Calculated properties

Pb₂Ni₃S₂ [R3̄m], (0001) surface plane / RPBE (remark: relaxed again to a volume 8% larger than its try's) / adsorption energy of H by RPBE: 0.11 eV